DFT results

| crystal | system | functional | remark | result |
|---|---|---|---|---|
| amorphous Si3N4 with 4.3 NH2 and 4.3 NH per nm² | reaction N-H* + Ru(EtCp)2 → N-Ru(EtCp)* + EtCpH (Ru(EtCp)2 = bis(ethylcyclopentadienyl)ruthenium) at a full inhibitor layer of butanoic acid (bound by nPrCOOH + NH2* → C4H7O2* + NH3; 4.3 per nm²), 1.16 nm² cell | optB88-vdW//r²SCAN+rVV10 | not checked against measurements; from a constrained structure, not a true saddle; its edge-sharing tetrahedra may be unusually reactive; one patch of a glass that a learned potential made; the slab has a lower form | energy of the transition state with respect to the separated reactants 5.22 eV; energy barrier with respect to the adsorbed state 6.29 eV; ΔE_TS = E_TS(with inhibitor) − E_TS(without inhibitor), best site on each surface 3.92 eV |
| amorphous SiO2 with 4.1 OH/nm² | reaction O-H* + Ti(NMe2)4 → O-Ti(NMe2)3* + HNMe2 (Ti(NMe2)4 = tetrakis(dimethylamido)titanium) at a full inhibitor layer of bis(dimethylamino)dimethylsilane (bound by SiMe2(NMe2)2 + H* → SiC4H12N* + C2H7N; 2.1 per nm²), surface cell area 1.45 nm² | rev-vdW-DF2//r²SCAN+rVV10 | not checked against measurements; an unconfirmed saddle; one patch of a glass that a learned potential made; the slab has a lower form | energy of the transition state with respect to the separated reactants 0.02 eV; energy barrier with respect to the adsorbed state 0.65 eV; ΔE_TS = E_TS(with inhibitor) − E_TS(without inhibitor), best site on each surface 1.22 eV |
| amorphous Ta2O5 with 4.7 OH/nm² | reaction O-[C4H12NSi]* + MoCl5 → O-MoCl4* + [C4H12NSi]Cl at a full inhibitor layer of bis(dimethylamino)dimethylsilane (bound by SiMe2(NMe2)2 + H* → SiC4H12N* + C2H7N; 3.1 per nm²), less one molecule per cell,, surface cell area 1.27 nm² | HSE06-D3(BJ)//r²SCAN+rVV10 | not checked against measurements; an unconfirmed saddle; one patch of a glass that a learned potential made; other bonds change too; the slab has a lower form | energy of the transition state with respect to the separated reactants 0.50 eV |
| clean Cu(111) surface | reaction [C5H7O2]* + Zr(NMe2)4 → NMe2* + [C5H7O2]Zr(NMe2)3* (Zr(NMe2)4 = tetrakis(dimethylamido)zirconium) at a full inhibitor layer of acetylacetone (enol) (bound by Hacac → C5H7O2* + ½ H2; 2.7 per nm²), less one molecule per cell,, surface cell area 1.48 nm² | rev-vdW-DF2//r²SCAN+rVV10 | not checked against measurements; from a constrained structure, not a true saddle | energy of the transition state with respect to the separated reactants -1.20 eV |